Simulation summary

MnSbTe (space group #156), 2D sheet, layer count 2
functional: HISS
remark: doubtful: this k-mesh is coarse for a metal
work function: 5.37 eV

AuTi2(001) surface (space group #139), 5.6-Å-thick slab
functional: r²SCAN-L
work function: 3.97 eV

B2 CoSc(110) surface, 13.0-Å-thick slab
functional: TASK
remark: doubtful
work function: 3.87 eV

Pr2O2Te(101) surface (space group #139), 3.8-Å-thick slab
functional: PBEsol+SOC
work function: 2.52 eV

Ni3Sc2Y(110) surface (space group #123), 9.0-Å-thick slab
functional: r²SCAN
work function: 3.33 eV

PtIr(100) surface (space group #129), 5.5-Å-thick slab
functional: r²SCAN
work function: 5.59 eV

Ta2Au (space group Fmmm), (100) surface, 9.1 Å film
functional: rev-vdW-DF2
work function: 4.46 eV

As2Te3, neutral As-on-Te antisite (6-fold site) in a sheet, 35-atom simulation cell
functional: HSE
remark: doubtful
work function: 5.17 eV

MoTi3(110) surface (space group #74), 9.0-Å-thick slab
functional: GGA-PBEsol
work function: 4.45 eV

Pt4MoNb(110) surface (space group #47), 6.8-Å-thick slab
functional: GGA-PBEsol
work function: 5.05 eV

TiNb2Ga2 (space group P4/mbm), (100) surface, 13.6 Å film
functional: r²SCAN
work function: 3.90 eV

La5CoAu2 (space group Pbam), (100) surface, 13.5 Å film
functional: GGA-PBEsol
work function: 2.72 eV

MAX-phase V2CGe(11-20) surface, 4.5-Å-thick slab
functional: r²SCAN+D3(BJ)-ATM
work function: 4.31 eV

WAg (space group Cmme), (010) surface, 8.9 Å film
functional: HSEsol
work function: 4.70 eV

Sn3TeSe3 (space group P21/m), (100) surface, 8.8 Å film
functional: GGA-PBEsol
work function: 4.90 eV

half-Heusler HfRhAs (space group F-43m), (110) surface, 8.5 Å film
functional: r²SCAN
work function: 3.90 eV

AlPd2Pt(101) surface (space group #140), 4.4-Å-thick slab
functional: DFT-LDA
work function: 5.43 eV

Ca4Zn3In (space group I4/mmm), (100) surface, 10.4 Å film
functional: N12
work function: 2.89 eV

MnTe2 (space group #164), 2D sheet, layer count 2
functional: rVV10
work function: 4.81 eV

Mo8Ta(110) surface (space group #139), 13.3-Å-thick slab
functional: GGA-PBEsol
work function: 4.62 eV

SnNb2Ti(110) surface (space group #216), 9.3-Å-thick slab
functional: WC
work function: 4.05 eV

InNi3Mg2(11-20) surface (space group #194), 7.6-Å-thick slab
functional: r²SCAN
work function: 3.84 eV

In3AgAu2YCa2(010) surface (space group #38), 20.3-Å-thick slab
functional: HSE
work function: 3.15 eV

Nb3N(100) surface (space group #62), 13.7-Å-thick slab
functional: BEEF-vdW
work function: 3.88 eV

AgAuTiMg(110) surface (space group #216), 9.1-Å-thick slab
functional: r²SCAN
work function: 4.15 eV

MnP-type PdSi (space group Pnma), (110) surface, 7.3 Å film
functional: GGA-PBEsol
work function: 4.67 eV

SrCa2Pd2 (space group P4/mbm), (100) surface, 15.8 Å film
functional: r²SCAN
work function: 2.92 eV

Pd3AuBi6Sb2 (space group R-3), (0001) surface, 7.9 Å film
functional: r²SCAN+SOC
remark: doubtful: the cells may differ in a second way, such as a distortion that only some of them made, so their differences needn't come from the stated change
work function: 4.07 eV

V2Se (space group #129), 2D sheet, layer count 3
functional: rVV10
work function: 4.17 eV

VW (space group Fd-3m), (111) surface, 14.1 Å film
functional: r²SCAN
work function: 3.89 eV

CaP3, (110) film, about 11 Å thick
functional: HSE
work function: 4.07 eV

Nb2Ta8Zr, (001)-oriented film, thickness ≈ 7 Å, indices referred to the ordered cell
functional: GGA-PBEsol
work function: 3.94 eV